Simulation summary

When SrCaYBiO6 (space group P-4n2, no. 118) is calculated with r²SCAN shifted to the HSE06 gap, the onset of direct absorption at 1 per μm is 4.15 eV, the computed onset above band gap is 0.33 eV, the onset of direct absorption at 10 per μm is 4.49 eV, the direct absorption at 589 nm is 0.00 per μm and the efficiency of an ideal solar cell 0.5 μm thick by direct absorption is 0.0 %. We ran r²SCAN+rVV10 shifted to the HSE06 gap on BaMg2Cl6 (space group P-31m, no. 162) and found that its onset of direct absorption at 1 per μm is 7.03 eV, its computed onset above band gap is 0.08 eV, its onset of direct absorption at 10 per μm is 7.41 eV, its direct absorption at 589 nm is 0.00 per μm and its efficiency of an ideal solar cell 0.5 μm thick by direct absorption is 0.0 %. When C13H9NO5 (space group P-1, no. 2) is calculated with r²SCAN+rVV10 shifted to the HSE06 gap, the onset of direct absorption at 1 per μm is 3.75 eV, the computed onset above band gap is 0.15 eV, the onset of direct absorption at 10 per μm is 3.93 eV, the direct absorption at 589 nm is 0.00 per μm and the efficiency of an ideal solar cell 0.5 μm thick by direct absorption is 0.4 %. When SiPF (space group P3m1, no. 156) is calculated with r²SCAN+rVV10 shifted to the HSE06 gap, the onset of direct absorption at 1 per μm is 4.00 eV, the computed onset above band gap is 0.64 eV, the onset of direct absorption at 10 per μm is 4.67 eV, the direct absorption at 589 nm is 0.00 per μm and the efficiency of an ideal solar cell 0.5 μm thick by direct absorption is 0.1 %. When Ba2As2TeO9 (space group P-1, no. 2) is calculated with r²SCAN shifted to the HSE06 gap, the onset of direct absorption at 1 per μm is 5.14 eV, the computed onset above band gap is 0.00 eV, the onset of direct absorption at 10 per μm is 5.48 eV, the direct absorption at 589 nm is 0.00 per μm and the efficiency of an ideal solar cell 0.5 μm thick by direct absorption is 0.0 %. When Sn5O2(PO4)2 (space group P-1, no. 2) is calculated with r²SCAN shifted to the HSE06 gap, the onset of direct absorption at 1 per μm is 3.82 eV, the computed onset above band gap is 0.28 eV, the onset of direct absorption at 10 per μm is 4.11 eV, the direct absorption at 589 nm is 0.00 per μm and the efficiency of an ideal solar cell 0.5 μm thick by direct absorption is 0.4 %. When CdSnF6 (space group R-3, no. 148) is calculated with r²SCAN shifted to the HSE06 gap, the onset of direct absorption at 1 per μm is 6.85 eV, the computed onset above band gap is 0.60 eV, the onset of direct absorption at 10 per μm is 7.30 eV, the direct absorption at 589 nm is 0.00 per μm and the efficiency of an ideal solar cell 0.5 μm thick by direct absorption is 0.0 %. When C13H18ClNO2S (space group P-1, no. 2) is calculated with r²SCAN+rVV10 shifted to the HSE06 gap, the onset of direct absorption at 1 per μm is 5.19 eV, the computed onset above band gap is 0.04 eV, the onset of direct absorption at 10 per μm is 5.19 eV, the direct absorption at 589 nm is 0.00 per μm and the efficiency of an ideal solar cell 0.5 μm thick by direct absorption is 0.0 %. We ran r²SCAN+U shifted to the HSE06 gap on CeOCl (space group P4/nmm) and found that its onset of direct absorption at 1 per μm is 3.68 eV, its onset of direct absorption at 10 per μm is 6.59 eV and its direct absorption at 589 nm is 0.00 per μm. We ran r²SCAN+U+rVV10 shifted to the HSE06 gap on manganese(II) fluorosulfate (MnS2O6F2) (space group P-3, no. 147) and found that its onset of direct absorption at 1 per μm is 6.90 eV, its computed onset above band gap is 0.51 eV, its onset of direct absorption at 10 per μm is 8.47 eV, its direct absorption at 589 nm is 0.00 per μm and its efficiency of an ideal solar cell 0.5 μm thick by direct absorption is 0.0 %. When FeP2O6 (space group C2/c, no. 15) is calculated with r²SCAN+U shifted to the HSE06 gap, the onset of direct absorption at 1 per μm is 4.60 eV, the computed onset above band gap is 0.63 eV, the onset of direct absorption at 10 per μm is 7.13 eV, the direct absorption at 589 nm is 0.00 per μm and the efficiency of an ideal solar cell 0.5 μm thick by direct absorption is 0.0 %. We ran r²SCAN shifted to the HSE06 gap on melilite-type Ba2ZnGe2OS6 and found that its onset of direct absorption at 1 per μm is 3.51 eV, its computed onset above band gap is 0.15 eV, its onset of direct absorption at 10 per μm is 4.39 eV, its direct absorption at 589 nm is 0.00 per μm and its efficiency of an ideal solar cell 0.5 μm thick by direct absorption is 1.2 %. We ran r²SCAN+rVV10 shifted to the HSE06 gap on C14H14N2O2S2 (space group P-1) and found that its onset of direct absorption at 1 per μm is 4.01 eV, its computed onset above band gap is 0.06 eV, its onset of direct absorption at 10 per μm is 4.37 eV, its direct absorption at 589 nm is 0.00 per μm and its efficiency of an ideal solar cell 0.5 μm thick by direct absorption is 0.0 %. When C13H16O5 (space group C2, no. 5) is calculated with r²SCAN+rVV10 shifted to the HSE06 gap, the onset of direct absorption at 1 per μm is 5.36 eV, the computed onset above band gap is 0.15 eV, the onset of direct absorption at 10 per μm is 5.67 eV, the direct absorption at 589 nm is 0.00 per μm and the efficiency of an ideal solar cell 0.5 μm thick by direct absorption is 0.0 %. When CuMg30TiO32 (space group P4/mmm) is calculated with r²SCAN+U shifted to the HSE06 gap, the onset of direct absorption at 1 per μm is 4.28 eV, the computed onset above band gap is 1.02 eV, the onset of direct absorption at 10 per μm is 4.33 eV, the direct absorption at 589 nm is 0.00 per μm and the efficiency of an ideal solar cell 0.5 μm thick by direct absorption is 0.2 %. When Ag2CdZnF8 (space group P-1, no. 2) is calculated with r²SCAN shifted to the HSE06 gap, the onset of direct absorption at 1 per μm is 2.85 eV, the computed onset above band gap is 0.09 eV, the onset of direct absorption at 10 per μm is 2.99 eV, the direct absorption at 589 nm is 0.00 per μm and the efficiency of an ideal solar cell 0.5 μm thick by direct absorption is 6.2 %.